DFT results

Calculations on Mg2HfZr3In2 [Fmmm] with DFT (PBEsol) yield a polycrystalline shear wave velocity of 2.437 km/s and a Debye temperature (elastic) of 293.5 K.
Calculations on Co₄GeMn₄Sn₃Ti₄ [P-43m] with MACE-MPA-0 (machine-learned potential) yield a polycrystalline shear wave velocity of 3.003 km/s and a Debye temperature (elastic) of 414.1 K.
With DFT (PBEsol), we obtain for AsIn₃NSb [Cm] a polycrystalline shear wave velocity of 2.009 km/s and a Debye temperature (elastic) of 229.7 K.
Calculations on Ba₃Se₃SrTe [Pmmm] with DFT (r2SCAN) yield a polycrystalline shear wave velocity of 2.157 km/s and a Debye temperature (elastic) of 213.8 K.
With DFT (r2SCAN), we obtain for Bi₂Ga₄PSb [P-42m] a polycrystalline shear wave velocity of 2.254 km/s and a Debye temperature (elastic) of 245.6 K.
Calculations on I₅K₃Na₂ [Immm] with DFT (PBEsol) yield a polycrystalline shear wave velocity of 1.423 km/s and a Debye temperature (elastic) of 139.4 K.
Calculations on Cd₇S₂Se₄Te₂Zn [Imm2] with Stillinger-Weber (force field) yield a polycrystalline shear wave velocity of 2.287 km/s and a Debye temperature (elastic) of 250.6 K.
With PET-OMAD-S (machine-learned potential), we obtain for Pd₆STe₅ [R32] a polycrystalline shear wave velocity of 1.225 km/s and a Debye temperature (elastic) of 152.2 K.
Calculations on CdMg₂O₄Zn [Cmmm] with DFT (PBEsol) yield a polycrystalline shear wave velocity of 3.711 km/s and a Debye temperature (elastic) of 562.7 K.
With DFT (PBEsol), we obtain for Cd2SnPbP4 [I-4] a polycrystalline shear wave velocity of 2.244 km/s and a Debye temperature (elastic) of 252.6 K.
Calculations on MgZn4Se4Te [Imm2] with DFT (PBEsol) yield a polycrystalline shear wave velocity of 2.184 km/s and a Debye temperature (elastic) of 251.7 K.
With EAM (force field), we obtain for Co₂Cu₂Ni [C2/m] a polycrystalline shear wave velocity of 2.753 km/s and a Debye temperature (elastic) of 408.2 K.
With PET-OMat-S (machine-learned potential), we obtain for Cu₄MgNi₂Sc₅ [Cm] a polycrystalline shear wave velocity of 2.707 km/s and a Debye temperature (elastic) of 354.7 K.
With MACE-MPA-0 (machine-learned potential), we obtain for AlCu₂Ni₁₂Pt [I4/mmm] a polycrystalline shear wave velocity of 2.931 km/s and a Debye temperature (elastic) of 432.5 K.
With MACE-MPA-0 (machine-learned potential), we obtain for S₃SeV₃ [Cm] a polycrystalline shear wave velocity of 3.419 km/s and a Debye temperature (elastic) of 444.0 K.
Calculations on CGe₂Mn₂Zr₂ [I4/mmm] with DFT (PBEsol) yield a polycrystalline shear wave velocity of 3.737 km/s and a Debye temperature (elastic) of 511.6 K.
Calculations on Au₄Ge₃SiY₄ [Cm] with PET-OMAD-S (machine-learned potential) yield a polycrystalline shear wave velocity of 2.239 km/s and a Debye temperature (elastic) of 273.5 K.
With PET-MAD-S 1.6 (machine-learned potential), we obtain for BaCd₂Rb₂S₂Se₂ [Cm] a polycrystalline shear wave velocity of 1.528 km/s and a Debye temperature (elastic) of 158.2 K.
Calculations on CoFeMnNi₂Pd₂Pt₅ [Pm] with MACE-MPA-0 (machine-learned potential) yield a polycrystalline shear wave velocity of 2.280 km/s and a Debye temperature (elastic) of 314.7 K.
With MACE-MPA-0 (machine-learned potential), we obtain for Pd₃PtSi₈ [C2/m] a polycrystalline shear wave velocity of 2.762 km/s and a Debye temperature (elastic) of 366.0 K.
With PET-OMAD-S (machine-learned potential), we obtain for Ta3VPt12 [Fmm2] a polycrystalline shear wave velocity of 2.257 km/s and a Debye temperature (elastic) of 304.8 K.
With DFT (r2SCAN), we obtain for Al₂GaIr₂La₂ [C2/m] a polycrystalline shear wave velocity of 2.191 km/s and a Debye temperature (elastic) of 265.3 K.
With MACE-MPA-0 (machine-learned potential), we obtain for NiPt₃Rh [Cm] a polycrystalline shear wave velocity of 2.174 km/s and a Debye temperature (elastic) of 298.0 K.
Calculations on Fe₄SSb₄Se₃ [P1] with MACE-MPA-0 (machine-learned potential) yield a polycrystalline shear wave velocity of 3.170 km/s and a Debye temperature (elastic) of 401.0 K.
With DFT (PBEsol), we obtain for PbSe₂Zn [P4/mmm] a polycrystalline shear wave velocity of 1.892 km/s and a Debye temperature (elastic) of 218.8 K.
Calculations on AgPdTi₈Zn₂ [I4/mmm] with DFT (r2SCAN) yield a polycrystalline shear wave velocity of 3.115 km/s and a Debye temperature (elastic) of 408.6 K.
Calculations on CaMgSn2O6 [R3] with SevenNet-0 (machine-learned potential) yield a polycrystalline shear wave velocity of 3.259 km/s and a Debye temperature (elastic) of 464.4 K.
With DFT (PBEsol), we obtain for HgMg₂Se₄Zn [I-4] a polycrystalline shear wave velocity of 1.831 km/s, a Debye temperature (elastic) of 207.5 K and a hole effective mass m_h* harmonically averaged over directions of 0.310 m₀.
With DFT (PBEsol), we obtain for HgZn2Te3 [Cc] a polycrystalline shear wave velocity of 1.751 km/s and a Debye temperature (elastic) of 187.9 K.
Calculations on Ag2Sn2SiGe3Te8 [C2/m] with SevenNet-l3i5 (machine-learned potential) yield a polycrystalline shear wave velocity of 1.908 km/s and a Debye temperature (elastic) of 209.3 K.
Calculations on Os₃RuSi₂Ti₂ [Pn-3m] with PET-OMAD-S (machine-learned potential) yield a polycrystalline shear wave velocity of 3.189 km/s and a Debye temperature (elastic) of 446.8 K.
With DFT (r2SCAN), we obtain for AlBi₃Cs₃Ga₂H₃ [R3] a polycrystalline shear wave velocity of 1.630 km/s and a Debye temperature (elastic) of 172.9 K.